Simulation summary

SrAl (space group R-3m); PBEsol; ΔEf: -0.17 eV per atom
Cd2MgS2Te (space group P3m1); r2SCAN; ΔEf: -0.93 eV per atom
VTiNb2S2O6 (space group Amm2); PBEsol; ΔEf: -2.16 eV per atom
Ru7Ta6 (space group R-3m); BEEF-vdW (remark: doubtful: it includes the strain energy of another functional's geometry); ΔEf: -0.16 eV per atom
BiAgMg (space group P4/nmm); PBEsol; ΔEf: -0.15 eV per atom
Pb2SnSe3 (space group C2/m); PBEsol; ΔEf: -0.51 eV per atom
In3AlSc2N6 (space group P31m); PET-MAD-S 1.6 (machine-learned potential); ΔEf: -0.94 eV per atom
MoZr3N6 (space group Cmc2_1); PBEsol; ΔEf: -1.32 eV per atom
Sn2Mg (space group C2/m); r2SCAN (remark: doubtful: it includes the strain energy of another functional's geometry); ΔEf: 0.05 eV per atom
W4Te7S (space group Pm); HSE06+D3(BJ); ΔEf: -0.18 eV per atom
Nb4Sr5O15 (space group P-3m1); N12 (remark: doubtful: it includes the strain energy of another functional's geometry); ΔEf: -2.89 eV per atom
AlMo2WN4 (space group P3m1); rev-vdW-DF2 (remark: doubtful: it includes the strain energy of another functional's geometry); ΔEf: -0.59 eV per atom